Calculated properties

CaV2O5 (Pmmn) / Boltzmann equation in the hybrid HSE06 (remark: without scattering by spins) / lattice thermal conductivity anisotropy κ_max/κ_min at 300 K (HSE06) 1.9 / HSE06 lattice thermal conductivity along the least conductive direction at 300 K 3.61 W/(m K) / mean phonon thermal conductivity at 300 K from Boltzmann transport with the HSE06 hybrid functional 5.49 W/(m K)
MgZn7O8 (P3m1) / Boltzmann equation in the hybrid HSE06 / lattice thermal conductivity anisotropy κ_max/κ_min at 300 K (HSE06) 1.1 / HSE06 lattice thermal conductivity along the least conductive direction at 300 K 33.26 W/(m K) / mean phonon Γ/ω (HSE06, 300 K) 0.9 % / mean phonon thermal conductivity at 300 K from Boltzmann transport with the HSE06 hybrid functional 34.59 W/(m K)